Relaxed structures from a DFT study of interstitial O near the interface of amorphous HfO2 on amorphous In3GaZn2O8

They can include metastable forms and reference structures, such as a clean host or a free molecule. Learned potentials proposed many of the starting structures, and made any amorphous part.

A periodic cell (Ga10Hf40In30O161Zn20, charge -2), relaxed in r2SCAN:
261
Lattice="11 0 0 0 11 0 0 0 26.6804" pbc="T T T"
O 5.194 3.404 0.077
In 1.747 9.275 0.193
O 4.397 5.913 0.362
O 5.02 10.898 0.522
Ga 0.84 4.1 0.722
O 10.492 5.391 0.926
O 3.538 8.349 0.857
Zn 4.949 1.759 1.012
In 9.64 1.855 0.961
O 0.53 7.706 1
O 7.048 5.345 1.448
O 7.291 9.702 1.438
Zn 6.942 7.398 1.538
O 8.913 7.388 1.676
In 9.52 9.463 1.747
O 0.567 2.636 1.911
O 0.682 10.168 1.865
In 1.844 0.945 2.01
Zn 5.717 4.082 2.031
O 1.961 5.049 1.965
Zn 7.182 0.507 2.079
In 4.881 9.527 2.092
In 3.666 6.566 2.15
O 3.532 2.151 2.435
In 8.886 5.238 2.361
Ga 0.73 6.44 2.359
O 9.206 0.426 2.482
O 6.359 2.256 2.464
O 9.119 3.182 2.812
O 5.411 7.625 2.868
O 3.098 10.44 3.019
Zn 3.034 3.826 3.27
O 2.075 7.316 3.33
O 4.631 5 3.387
O 5.783 10.763 3.598
O 10.538 5.89 3.663
In 1.505 9.236 3.682
Zn 4.243 0.918 3.84
Zn 7.619 2.42 3.922
O 10.25 9.116 3.882
In 10.984 3.417 3.979
O 0.67 1.292 4.256
O 7.935 5.633 4.28
In 9.924 0.148 4.498
In 5.805 6.508 4.649
In 9.255 7.387 4.632
O 1.866 3.922 4.792
O 7.298 8.076 4.942
O 7.999 0.7 4.963
In 6.645 9.936 5.317
O 3.495 1.373 5.515
O 7.055 3.093 5.686
O 9.82 3.669 5.677
O 3.849 6.885 5.683
O 1.849 9.282 5.755
Ga 8.113 4.633 5.866
In 1.532 1.179 6.211
In 2.607 5.254 6.202
O 6.313 5.481 6.38
O 4.745 9.7 6.356
O 10.661 0.046 6.514
O 9.921 7.908 6.543
Ga 3.357 8.451 6.507
Ga 4.252 0.406 6.897
In 7.633 1.426 6.948
Zn 5.493 3.582 6.862
Zn 0.316 9.173 6.954
O 7.464 10.352 7.218
O 5.568 1.562 7.421
O 3.815 4.216 7.5
O 8.8 5.298 7.489
O 1.024 5.522 7.48
In 10.582 3.978 7.682
O 2.727 0.306 7.903
O 0.85 2.253 7.927
Ga 9.145 7.048 7.927
O 9.071 2.315 8.1
Zn 6.379 6.051 8.177
O 2.854 8.084 8.261
In 10.317 0.572 8.558
O 6.329 4.068 8.819
O 7.541 7.553 8.756
O 0.495 9.751 8.851
Zn 1.477 6.725 8.959
In 7.025 9.675 9.098
Zn 2.144 1.919 9.34
O 10.412 7.012 9.281
Zn 5.417 1.306 9.419
In 4.308 4.456 9.544
In 2.642 9.792 9.503
O 4.969 10.374 9.606
O 7.28 1.187 9.733
O 9.055 10.02 9.739
In 8.016 3.341 9.759
O 10.049 4.227 9.81
O 5.276 6.425 9.824
O 3.986 2.437 9.891
O 2.649 5.637 10.231
Ga 10.513 8.788 10.245
O 10.434 1.195 10.518
O 2.316 0.441 10.737
O 1.341 8.009 10.697
Ga 9.804 5.898 10.776
In 7.012 7.057 11.003
In 3.758 7.189 11.099
O 1.654 2.952 11.191
O 8.007 5.25 11.171
O 6.651 9.089 11.175
In 8.54 0.549 11.264
O 9.169 7.651 11.332
In 10.607 3.024 11.602
O 3.546 9.147 11.599
Ga 5.152 10.123 11.574
Zn 0.769 0.378 11.846
O 8.496 2.683 11.78
In 3.559 1.915 11.932
O 4.058 4.068 12.097
In 2.031 4.781 12.108
O 10.81 9.684 12.066
O 5.431 0.889 12.241
O 10.873 5.238 12.177
O 5.394 6.762 12.54
In 1.357 8.347 12.774
Zn 8.051 4.209 12.911
In 9.14 8.785 13.102
O 8.085 10.688 13.063
O 10.815 1.492 13.154
O 2.586 6.582 13.176
Ga 4.982 5.103 13.267
O 2.609 0.987 13.567
O 5.219 9.849 13.672
O 6.399 4.103 13.808
O 10.723 7.505 13.868
O 1.223 3.914 13.956
Zn 5.878 8.04 13.993
O 7.729 7.671 14.051
Hf 6.356 0.429 14.234
Zn 3.39 10.366 14.34
O 9.214 4.579 14.408
Hf 10.984 5.591 14.382
O 2.258 8.771 14.648
Zn 9.776 0.7 14.688
Hf 1.179 2.017 14.698
O 4.309 5.302 14.999
O 5.198 1.941 15.098
Hf 3.135 7.003 15.348
O 8.068 0.468 15.409
O 0.482 10.924 15.368
Zn 8.291 6.721 15.579
O 10.432 2.408 15.666
O 4.902 7.978 15.675
Hf 5.809 3.912 15.788
O 1.494 5.91 15.826
O 2.457 2.374 16.226
O 10.007 5.965 16.243
O 5.839 10.765 16.168
O 3.114 10.723 16.286
O 7.479 2.832 16.384
Hf 9.271 3.866 16.434
O 6.924 5.483 16.381
Hf 1.364 9.745 16.693
Hf 4.331 1.212 16.857
O 7.652 7.978 17.024
Hf 5.816 8.945 17.209
Hf 7.794 0.949 17.339
O 4.626 3.423 17.345
O 2.494 7.841 17.254
O 10.807 8.307 17.369
O 0.156 4.127 17.572
Hf 0.671 6.436 17.67
O 9.487 10.72 17.655
Hf 2.04 3.337 17.914
O 9.248 2.115 18.234
O 8.64 4.677 18.193
O 5.935 1.29 18.309
Hf 9.05 8.837 18.327
Hf 7.084 6.035 18.352
O 5.327 7.402 18.44
O 4.51 9.907 18.523
O 7.231 10.055 18.514
O 1.279 10.705 18.46
O 3.361 1.882 18.68
O 2.195 5.201 18.715
O 0.9 2.174 19.119
Hf 10.493 0.595 19.235
O 5.98 4.82 19.323
Hf 10.073 3.711 19.435
Hf 3.623 8.157 19.423
Hf 5.229 3.012 19.472
O 10.697 5.897 19.485
O 8.369 7.212 19.454
O 1.516 7.736 19.719
O 10.006 9.514 19.989
Hf 5.894 10.729 20.034
Hf 2.501 0.718 20.136
O 6.85 2.451 20.464
O 4.524 1.058 20.742
O 9.827 1.976 20.693
O 8.713 4.541 20.695
Hf 1.538 5.807 20.674
O 3.631 6.553 20.657
O 2.727 9.749 20.693
O 5.075 9.046 20.923
O 0.634 0.212 21.004
O 0.481 4.031 21.037
Hf 9.311 6.372 21.131
O 4.282 3.69 21.164
Hf 0.732 9.102 21.193
O 7.311 10.662 21.379
O 2.284 1.957 21.75
O 0.11 7.027 21.857
Hf 7.51 3.49 21.975
O 7.974 7.602 22.01
Hf 0.284 2.171 22.135
Hf 4.391 5.484 22.278
O 6.422 5.207 22.369
O 2.244 5.653 22.573
Hf 3.978 9.142 22.638
Hf 8.258 9.494 22.597
Hf 4.153 2.156 22.723
O 2.009 8.559 22.75
O 10.24 9.476 22.751
O 4.117 0.054 23.115
O 8.906 5.413 23.056
O 6.225 2.395 23.189
O 8.968 2.669 23.231
O 4.679 7.335 23.248
O 0.508 0.717 23.748
O 4.065 4.054 23.706
O 0.472 3.302 23.82
Hf 7.308 6.564 23.809
Hf 1.401 6.931 23.89
O 8.496 10.916 24.218
O 7.619 8.534 24.28
O 3.175 1.794 24.55
Hf 9.756 4.25 24.552
Hf 7.557 1.749 24.691
O 5.296 9.361 24.707
Hf 10.386 10.266 24.734
O 10.981 5.913 24.921
O 5.746 5.859 24.966
O 6.002 0.64 25.108
O 2.838 6.354 25.11
O 2.984 9.208 25.136
O 0.359 8.47 25.16
Hf 4.05 0.012 25.264
Hf 1.204 1.895 25.287
O 8.012 3.568 25.443
O 8.462 6.155 25.502
Hf 4.477 7.628 25.619
Hf 3.871 4.504 25.675
Hf 7.027 9.851 25.95
O 10.847 0.543 26.218
O 10.593 3.124 26.19
O 2.168 3.599 26.229
Zn 6.865 4.891 26.272
Hf 10.03 7.168 26.341
O 9.2 9.189 26.279
O 2.384 0.492 26.605
O 6.187 8.087 26.613
O 7.965 1.023 26.656

A periodic cell (Ga10Hf40In30O161Zn20, net moment 2 μB), relaxed in r2SCAN:
261
Lattice="11 0 0 0 11 0 0 0 26.6804" pbc="T T T"
O 7.92 0.951 0.012
O 5.207 3.359 0.009
O 6.073 8.272 0.046
In 1.666 9.345 0.274
O 4.263 5.845 0.46
O 5.082 10.887 0.509
Ga 0.831 4.124 0.707
O 10.467 5.423 0.891
Zn 4.934 1.75 1.018
In 9.643 1.848 0.96
O 3.392 8.295 0.996
O 0.359 7.832 1.108
O 7.002 5.388 1.416
O 7.4 9.668 1.533
Zn 6.92 7.436 1.58
O 8.848 7.37 1.682
In 9.632 9.395 1.785
O 0.557 2.667 1.908
O 0.697 10.246 1.944
Zn 5.682 4.093 1.959
O 1.894 5.071 1.998
Zn 7.189 0.488 2.145
In 1.847 1.004 2.067
In 4.804 9.529 2.096
In 3.605 6.52 2.298
O 3.558 2.173 2.445
O 6.377 2.258 2.435
In 8.842 5.234 2.354
Ga 0.67 6.471 2.374
O 9.195 0.397 2.456
O 9.1 3.181 2.782
O 5.372 7.634 2.872
O 3.107 10.466 3.048
Zn 3.034 3.812 3.322
O 4.648 4.964 3.403
O 1.993 7.322 3.388
O 5.806 10.768 3.535
O 10.481 5.879 3.654
In 1.51 9.265 3.739
Zn 4.273 0.933 3.858
Zn 7.602 2.463 3.93
O 10.248 9.117 3.904
In 10.979 3.444 3.975
O 0.672 1.304 4.242
O 7.9 5.623 4.279
In 9.916 0.165 4.506
In 5.811 6.51 4.666
In 9.244 7.38 4.659
O 1.855 3.947 4.807
O 7.98 0.716 4.938
O 7.289 8.085 4.901
In 6.653 9.944 5.31
O 3.503 1.396 5.509
O 3.847 6.901 5.649
O 7.051 3.098 5.696
O 9.811 3.665 5.664
O 1.859 9.312 5.785
Ga 8.116 4.632 5.873
In 1.536 1.177 6.215
In 2.613 5.272 6.227
O 4.745 9.727 6.302
O 6.305 5.477 6.397
O 10.659 0.053 6.503
O 9.918 7.918 6.548
Ga 3.372 8.463 6.512
Ga 4.255 0.421 6.9
Zn 5.502 3.587 6.882
In 7.638 1.425 6.963
Zn 0.315 9.177 6.971
O 7.466 10.353 7.201
O 5.57 1.58 7.414
O 3.833 4.239 7.511
O 8.812 5.308 7.473
O 1.024 5.534 7.484
In 10.588 3.98 7.684
O 2.728 0.306 7.89
O 0.86 2.261 7.918
Ga 9.151 7.053 7.938
O 9.085 2.326 8.087
Zn 6.38 6.052 8.198
O 2.87 8.084 8.255
In 10.326 0.578 8.558
O 7.543 7.557 8.746
O 6.336 4.068 8.815
O 0.504 9.757 8.85
Zn 1.481 6.731 8.977
In 7.032 9.675 9.092
Zn 2.141 1.929 9.345
O 10.418 7.018 9.284
Zn 5.426 1.308 9.429
In 2.648 9.793 9.504
In 4.32 4.456 9.577
O 4.976 10.376 9.581
O 7.295 1.185 9.697
O 9.063 10.022 9.724
In 8.025 3.349 9.757
O 10.057 4.236 9.803
O 5.285 6.421 9.833
O 3.991 2.435 9.88
O 2.655 5.646 10.235
Ga 10.518 8.794 10.25
O 10.443 1.197 10.514
O 2.32 0.447 10.728
O 1.342 8.014 10.695
Ga 9.811 5.904 10.78
In 7.022 7.061 11.011
In 3.77 7.192 11.107
In 8.543 0.552 11.248
O 1.663 2.958 11.186
O 8.015 5.252 11.165
O 6.652 9.091 11.162
O 9.174 7.657 11.334
In 10.615 3.027 11.591
O 3.548 9.153 11.584
Ga 5.154 10.125 11.56
Zn 0.778 0.38 11.846
O 8.501 2.682 11.766
In 3.564 1.915 11.926
O 4.071 4.074 12.077
In 2.038 4.785 12.11
O 10.817 9.687 12.071
O 5.441 0.891 12.217
O 10.879 5.237 12.178
O 5.406 6.76 12.539
In 1.356 8.341 12.778
Zn 8.062 4.205 12.902
O 8.086 10.691 13.043
O 10.823 1.506 13.145
In 9.147 8.79 13.107
O 2.602 6.588 13.18
Ga 4.996 5.098 13.259
O 2.608 0.985 13.557
O 5.215 9.849 13.651
O 6.409 4.092 13.796
O 10.725 7.5 13.873
O 1.235 3.923 13.959
Zn 5.883 8.047 13.978
O 7.734 7.687 14.064
Hf 6.366 0.419 14.213
Zn 3.388 10.356 14.319
O 9.208 4.591 14.411
Hf 10.984 5.587 14.383
Zn 9.777 0.716 14.657
Hf 1.187 2.023 14.69
O 2.248 8.761 14.668
O 4.319 5.287 14.992
O 5.205 1.925 15.087
Hf 3.15 6.985 15.34
O 8.085 0.437 15.395
O 0.478 10.935 15.358
Zn 8.289 6.7 15.568
O 10.434 2.417 15.661
O 4.909 7.969 15.659
Hf 5.823 3.89 15.771
O 1.496 5.92 15.835
O 5.85 10.742 16.141
O 2.467 2.373 16.223
O 10.007 5.948 16.259
O 3.103 10.718 16.262
O 7.493 2.804 16.375
Hf 9.264 3.862 16.432
O 6.946 5.447 16.391
Hf 1.353 9.742 16.656
Hf 4.34 1.18 16.835
O 7.67 7.934 17.046
Hf 5.839 8.929 17.184
Hf 7.821 0.921 17.316
O 4.66 3.411 17.347
O 2.531 7.832 17.289
O 10.816 8.285 17.36
O 0.147 4.106 17.587
Hf 0.652 6.41 17.665
O 9.517 10.682 17.656
Hf 2.033 3.306 17.914
O 8.632 4.642 18.218
O 5.954 1.267 18.28
O 9.258 2.076 18.253
Hf 9.066 8.804 18.332
Hf 7.082 6.017 18.362
O 5.32 7.377 18.401
O 4.516 9.912 18.467
O 7.259 10.037 18.488
O 1.299 10.681 18.453
O 3.374 1.859 18.665
O 2.184 5.175 18.706
O 0.905 2.139 19.131
Hf 10.505 0.559 19.236
Hf 3.583 8.139 19.292
Hf 5.247 2.984 19.421
Hf 10.07 3.679 19.437
O 5.994 4.81 19.387
O 10.681 5.863 19.511
O 8.358 7.185 19.493
O 1.462 7.709 19.708
O 10.042 9.477 19.995
Hf 5.945 10.744 19.99
Hf 2.525 0.655 20.095
O 6.842 2.364 20.451
Hf 1.536 5.784 20.638
O 3.594 6.559 20.584
O 4.529 1.012 20.726
O 9.838 1.942 20.721
O 8.73 4.5 20.734
O 2.744 9.676 20.66
O 5.139 9.068 20.81
O 0.666 0.17 21.009
O 0.504 3.994 21.041
O 4.278 3.618 21.109
Hf 9.306 6.347 21.161
Hf 0.748 9.067 21.19
O 7.364 10.668 21.361
O 2.313 1.911 21.725
Hf 7.526 3.402 21.946
O 0.122 6.993 21.897
Hf 0.339 2.145 22.097
Hf 4.405 5.424 22.134
O 8.019 7.634 22.071
O 6.425 5.052 22.412
O 2.288 5.629 22.538
Hf 4.074 9.025 22.501
Hf 8.235 9.541 22.64
Hf 4.161 2.1 22.668
O 2.088 8.507 22.778
O 10.243 9.439 22.784
O 5.083 7.227 22.85
O 8.851 5.407 23.086
O 4.111 10.964 23.091
O 6.224 2.305 23.217
O 8.927 2.608 23.274
O 4.09 4.029 23.651
Hf 7.104 6.613 23.699
O 0.592 0.693 23.765
O 0.452 3.271 23.805
Hf 1.372 6.884 23.819
O 7.282 8.688 24.26
O 8.585 10.941 24.254
Hf 9.741 4.214 24.498
O 4.941 9.065 24.523
O 3.229 1.778 24.555
Hf 7.54 1.734 24.683
Hf 10.467 10.262 24.706
O 10.937 5.901 24.907
O 6.088 0.356 24.994
O 2.874 6.377 25.025
O 5.64 5.933 25.063
Hf 4.071 0.014 25.222
O 0.424 8.459 25.206
Hf 1.22 1.899 25.303
O 3.03 9.238 25.326
O 8.019 3.554 25.478
O 8.334 6.343 25.465
Hf 3.9 4.469 25.608
Hf 4.336 7.552 25.907
Hf 7.173 9.902 26.055
O 10.874 0.533 26.238
O 10.592 3.114 26.187
O 2.162 3.634 26.198
Zn 6.931 4.973 26.22
Hf 9.99 7.136 26.304
O 9.206 9.187 26.254
O 2.418 0.523 26.632

A periodic cell (Ga10Hf40In30O161Zn20, charge -2), relaxed in r2SCAN:
261
Lattice="11 0 0 0 11 0 0 0 26.6804" pbc="T T T"
O 5.059 3.37 0.073
O 2.461 0.976 0.251
O 4.206 6.01 0.394
In 1.588 9.672 0.519
O 4.994 10.927 0.458
Ga 0.872 4.152 0.687
Zn 4.26 1.764 0.759
O 10.51 5.452 0.893
In 9.655 1.865 1.026
O 0.316 7.966 1.107
O 3.336 8.442 1.112
O 6.931 5.281 1.413
Zn 6.806 7.348 1.462
O 7.318 9.709 1.47
O 8.768 7.338 1.629
In 9.489 9.385 1.827
Zn 7.1 0.578 1.981
O 0.52 2.8 1.98
Zn 5.633 3.932 1.99
O 1.915 5.148 1.979
In 4.86 9.623 2.132
O 0.641 10.384 2.214
In 8.795 5.267 2.321
Ga 0.655 6.541 2.327
In 3.623 6.594 2.284
In 1.798 1.157 2.393
O 9.168 0.427 2.474
O 3.517 2.344 2.546
O 6.233 2.195 2.652
O 9.045 3.218 2.786
O 5.39 7.675 2.873
O 3.145 10.568 3.11
Zn 2.983 3.982 3.375
O 4.647 5.03 3.398
O 1.975 7.333 3.401
O 10.48 5.891 3.62
O 5.839 10.738 3.635
Zn 4.529 1.17 3.788
In 1.608 9.283 3.795
O 10.183 9.093 3.924
Zn 7.63 2.404 3.956
In 10.92 3.601 3.983
O 0.629 1.449 4.301
O 7.905 5.633 4.281
In 9.954 0.16 4.478
In 5.81 6.51 4.648
In 9.228 7.37 4.682
O 1.815 3.983 4.883
O 8.047 0.712 5.003
O 7.278 8.048 5.031
In 6.685 9.937 5.346
O 3.539 1.415 5.448
O 7.052 3.089 5.719
O 9.791 3.738 5.698
O 3.856 6.896 5.695
O 1.89 9.246 5.84
Ga 8.07 4.648 5.888
In 1.573 1.338 6.206
In 2.611 5.298 6.279
O 6.282 5.469 6.389
O 4.777 9.704 6.392
O 10.739 0.083 6.494
O 9.93 7.922 6.567
Ga 3.413 8.446 6.575
Ga 4.25 0.425 6.833
Zn 5.477 3.568 6.874
In 7.645 1.433 6.976
Zn 0.317 9.199 6.965
O 7.508 10.355 7.237
O 5.571 1.551 7.414
O 3.802 4.201 7.534
O 8.764 5.331 7.511
O 1.008 5.572 7.517
In 10.566 4.024 7.697
O 2.737 0.369 7.867
O 0.862 2.322 7.938
Ga 9.135 7.078 7.947
O 9.094 2.329 8.11
Zn 6.402 6.045 8.179
O 2.922 8.08 8.334
In 10.356 0.589 8.54
O 6.337 4.057 8.823
O 7.531 7.572 8.768
O 0.526 9.76 8.863
Zn 1.466 6.749 9.005
In 7.031 9.69 9.106
Zn 2.154 1.97 9.346
O 10.397 7.03 9.298
Zn 5.418 1.301 9.402
In 2.673 9.851 9.47
In 4.332 4.455 9.573
O 4.954 10.379 9.608
O 7.286 1.173 9.717
O 9.078 10.021 9.735
In 8.024 3.346 9.763
O 10.053 4.247 9.818
O 5.295 6.416 9.817
O 4.005 2.439 9.899
O 2.666 5.641 10.238
Ga 10.526 8.799 10.258
O 10.458 1.203 10.503
O 2.324 0.469 10.721
O 1.319 7.974 10.717
Ga 9.807 5.913 10.791
In 7.021 7.064 11.006
In 3.768 7.225 11.031
In 8.565 0.551 11.244
O 1.667 2.97 11.187
O 8.011 5.255 11.175
O 6.634 9.09 11.163
O 9.164 7.661 11.35
In 10.622 3.032 11.593
O 3.522 9.158 11.596
Ga 5.141 10.127 11.571
Zn 0.787 0.378 11.841
O 8.508 2.679 11.769
In 3.573 1.921 11.933
O 4.069 4.068 12.092
In 2.046 4.795 12.111
O 10.827 9.688 12.077
O 5.44 0.891 12.232
O 10.882 5.243 12.182
O 5.378 6.766 12.517
In 1.365 8.335 12.782
Zn 8.069 4.206 12.904
O 8.091 10.682 13.034
O 10.819 1.497 13.135
In 9.153 8.788 13.117
O 2.573 6.569 13.215
Ga 4.994 5.108 13.257
O 2.604 0.971 13.542
O 5.215 9.839 13.638
O 6.411 4.1 13.786
O 10.725 7.505 13.886
O 1.231 3.907 13.952
O 7.731 7.669 14.047
Zn 5.88 8.036 13.963
Hf 6.373 0.408 14.207
Zn 3.391 10.347 14.312
O 9.226 4.579 14.403
Hf 0.001 5.587 14.386
Zn 9.785 0.696 14.659
Hf 1.186 2.009 14.683
O 2.256 8.753 14.664
O 4.328 5.277 14.994
O 5.217 1.914 15.073
Hf 3.15 6.972 15.341
O 0.483 10.912 15.337
O 8.091 0.419 15.387
Zn 8.3 6.689 15.555
O 4.913 7.957 15.642
O 10.437 2.392 15.655
Hf 5.833 3.875 15.764
O 1.505 5.894 15.84
O 5.85 10.719 16.115
O 2.476 2.362 16.197
O 3.105 10.711 16.244
O 10.016 5.938 16.251
O 7.505 2.789 16.355
Hf 9.277 3.852 16.428
O 6.964 5.43 16.373
Hf 1.361 9.721 16.648
Hf 4.351 1.161 16.827
O 7.682 7.924 17.02
Hf 5.846 8.912 17.171
Hf 7.834 0.907 17.313
O 4.664 3.386 17.326
O 2.535 7.821 17.265
O 10.828 8.27 17.343
O 0.16 4.085 17.568
O 9.525 10.667 17.636
Hf 0.672 6.4 17.678
Hf 2.044 3.288 17.896
O 9.264 2.057 18.243
O 8.647 4.622 18.202
O 5.966 1.246 18.254
Hf 7.099 5.997 18.348
Hf 9.077 8.787 18.318
O 5.338 7.352 18.376
O 4.527 9.895 18.432
O 1.307 10.668 18.427
O 7.269 10.02 18.476
O 3.378 1.833 18.637
O 2.209 5.15 18.687
O 0.913 2.12 19.103
Hf 10.519 0.536 19.228
O 6.007 4.775 19.338
Hf 3.612 8.117 19.306
Hf 5.259 2.952 19.413
Hf 10.092 3.652 19.434
O 10.696 5.831 19.492
O 8.385 7.158 19.464
O 1.483 7.669 19.677
O 10.068 9.462 19.956
Hf 5.95 10.705 19.992
Hf 2.535 0.639 20.087
O 6.856 2.331 20.432
Hf 1.558 5.746 20.632
O 3.617 6.533 20.583
O 2.747 9.658 20.62
O 4.541 1.005 20.68
O 9.857 1.911 20.707
O 8.735 4.458 20.714
O 5.139 9.02 20.753
O 0.682 0.145 20.988
O 0.513 3.966 21.022
O 4.288 3.596 21.088
Hf 9.314 6.301 21.159
Hf 0.77 9.045 21.176
O 7.346 10.61 21.375
O 2.316 1.887 21.713
Hf 7.544 3.35 21.948
O 0.137 6.957 21.868
O 8.04 7.586 22.03
Hf 0.338 2.108 22.128
Hf 4.425 5.384 22.153
O 6.45 4.992 22.364
O 2.295 5.585 22.511
Hf 4.103 8.956 22.507
Hf 8.27 9.482 22.634
Hf 4.173 2.074 22.657
O 10.279 9.437 22.698
O 5.166 7.175 22.792
O 2.102 8.483 22.771
O 4.168 10.944 22.996
O 8.883 5.36 23.078
O 6.239 2.252 23.21
O 8.961 2.552 23.253
O 4.065 3.972 23.646
Hf 7.104 6.571 23.714
O 0.575 0.701 23.774
O 0.467 3.256 23.8
Hf 1.313 6.838 23.794
O 8.67 10.895 24.225
O 7.417 8.595 24.26
O 4.76 9.019 24.444
O 3.212 1.659 24.516
Hf 9.759 4.17 24.506
Hf 7.593 1.653 24.669
Hf 10.528 10.179 24.678
O 6.167 0.224 24.943
O 2.902 6.489 24.933
O 5.692 5.761 24.985
O 10.987 5.774 24.953
O 0.252 8.281 25.003
Hf 4.13 10.907 25.119
Hf 1.29 1.876 25.344
O 8.031 3.496 25.452
O 8.367 6.272 25.475
Hf 3.948 4.602 25.592
O 2.726 9.482 25.55
Hf 4.112 7.794 25.954
Hf 7.211 9.802 26.046
O 2.158 3.731 26.114
O 10.62 3.002 26.206
Zn 6.953 4.907 26.216
O 0.111 0.293 26.272
Hf 10.001 7.125 26.279
O 9.235 9.186 26.281
O 7.998 0.972 26.647
O 5.993 8.231 26.614
